DFT results

| compound | symmetry | case | method | result |
|---|---|---|---|---|
| Ti₆VO₁₂ | R3̄ | - | r2SCAN meta-GGA | D_calc 4.64 g/cc; energy above the convex hull of competing phases 41 meV/atom; cohesive energy 6.68 eV atom⁻¹; electronic density of states at the Fermi level N(EF) 0.37 per eV per atom |
| (311) cubic germanium telluride surface | - | - | r2SCAN+rVV10 | surface energy 0.4 J/m2 |
| AlTaO₄ (aluminum tantalate) | C2/m | copper at an interstitial site (Cuᵢ) | r2SCAN, against HSE06's band edges | donor level below the CBM 0.95 eV; acceptor ionisation energy (EA − EV) 4.80 eV; depth of the deepest CTL from the closest band edge 2.02 eV |
| TiZn2Ge | P4/mmm | - | r2SCAN meta-GGA | B0 118 GPa |
| (111̄) Bi₇Al₈W(BO₃)₁₆ surface | C2 | - | r2SCAN meta-GGA | surface energy 0.9 J/m2 |
| Ba₃Pt | Cmmm | - | r2SCAN meta-GGA | computed bandgap 0.0 eV |
| (101) La₄Bi₂S₉ surface | Pnma | - | r2SCAN+rVV10 | surface energy 0.8 J/m2 |
| pyrochlore Mn₂In₂O₇ | - | - | r2SCAN meta-GGA | volume per atom 10 Å³/atom |